First-principles data

At the PBEsol level, the band of the rock of SiH2 bonded to C and Si (mixed with the motion of the slab's own bonds; one mode per cell) at the reacting site after the step SiH3CH3(g) → SiH2CH3* + H* (at an adatom and the nearest rest atom (bare Si and bare Si)) on clean Si(111)-2×2 with adatoms (computational cell 1.5 nm² in area) (remark: not checked against measurements; the product may have lower forms) shows an infrared intensity I_⊥ (per cell, field perpendicular to the surface plane) of 0.0 km/mol.

According to rev-vdW-DF2, the band of the Si-O stretch of OH bonded to Si (mixed with the motion of the slab's own bonds; 3 modes per cell) at the reacting site before the step O-H* + Si(nPr)(OMe)3 → O-Si(nPr)(OMe)2* + MeOH on amorphous SiO₂ with 4.1 OH/nm² (computational cell 1.5 nm² in area) (remark: not checked against measurements; one small patch, and a learned potential made the glass; less sure, as it couples to atoms that were held) has an infrared intensity I_⊥ (per cell, field perpendicular to the surface plane) of 98 km/mol.

According to rev-vdW-DF2, the band of the antisymmetric C-H stretch of CH3 bonded to N (the lower in wavenumber of 2 such; 3 modes per cell) at the reacting site after the step N-H* + Hf(NMe2)4 → N-Hf(NMe2)3* + HNMe2 on β-Si3N4(0001) with 6.0 NH2 and 6.0 NH per nm² (1.5 nm² cell) (remark: not checked against measurements; the product may have lower forms) has an infrared intensity I_⊥ (per cell, field perpendicular to the surface plane) of 15 km/mol.

At the rev-vdW-DF2 level, the band of the O-H stretch of hydrogen-bonded OH bonded to two Hf (the higher in wavenumber of 2 such; one mode per cell) at the reacting site after the step O-H* + SiMe3(NMe2) → O-SiMe3* + HNMe2 on hydroxylated (001)-oriented monoclinic HfO₂ surface with 7.6 × 10¹⁴ bridging OH/cm² (computational cell 1.1 nm² in area) (remark: not checked against measurements; the product may have lower forms) shows an infrared intensity I_⊥ (per cell, field perpendicular to the surface plane) of 1.2 km/mol.

At the r2SCAN+rVV10 level, the band of the bend of OH bonded to Ge (4 modes per cell) on fully passivated Ge(100)-2×1 with one OH on each dimer atom along one side of the row and one H on each along the other (computational cell 1.3 nm² in area) (remark: not checked against measurements; this method's intensities are noisy on Si and Ge, and weak ones by twofold or more) shows an infrared intensity I_⊥ (per cell, field perpendicular to the surface plane) of 120 km/mol.

According to PBEsol, the band of the bend of OH bonded to two Al (one mode per cell) at the reacting site before the step O-MoF5* + H2O → O-MoF4(OH)* + HF (earlier: MoF6 binds at O-H and loses F as HF) on hydroxylated α-Al₂O₃(0001) (15.3 bridging OH/nm²) (computational cell 1.4 nm² in area) (remark: not checked against measurements; less sure, as it couples to atoms that were held) has an infrared intensity I_⊥ (per cell, field perpendicular to the surface plane) of 1.4 km/mol.

At the rev-vdW-DF2 level, the band of the O-H stretch of OH bonded to two Zr (5 modes per cell) at the reacting site before the step O-H* + HfCl4 → O-HfCl3* + HCl on hydroxylated (1̄11)-oriented monoclinic ZrO₂ surface with 4.5 × 10¹⁴ bridging OH/cm² (computational cell 1.3 nm² in area) (remark: not checked against measurements) shows an infrared intensity I_⊥ (per cell, field perpendicular to the surface plane) of 35 km/mol.

At the PBEsol level, the band of the wag of NH2 bonded to Al (mixed with the rock of NH2 bonded to Al; motion of the slab's own bonds; the highest in wavenumber of 3 such; one mode per cell) on AlN(0001) surface with 75% of the surface Al sites terminated by NH₂ and 25% by NH₃ (computational cell 1.0 nm² in area) (remark: not checked against measurements; the slab has an unscreened polarization field) shows an infrared intensity I_⊥ (per cell, field perpendicular to the surface plane) of 9.7 km/mol.